DFT results

According to r²SCAN+rVV10, a freestanding (101)-oriented HfO2 thin film 8 cation layers thick, cut from the ferroelectric orthorhombic Pca2_1 phase (polar axis c, at -3% biaxial strain, with 1 × (OH⁻ added on the positive face and H⁺ added on the negative face) per 34 Å² cell) (remark: not checked against measurements) has an in-plane stress along the cell's 4.86 Å edge (of the equally strained bulk crystal, positive if tensile) of -14.29 GPa, an in-plane stress perpendicular to the cell's 4.86 Å edge (of the equally strained bulk crystal, positive if tensile) of -13.89 GPa, an in-plane shear stress magnitude along the cell's 4.86 Å edge (of the equally strained bulk crystal) of 0.06 GPa, a surface stress along the cell's 4.86 Å edge (positive if tensile) of 1.85 N/m, a surface stress perpendicular to the cell's 4.86 Å edge (positive if tensile) of 5.83 N/m and a magnitude of the shear surface stress along the cell's 4.86 Å edge of 1.39 N/m.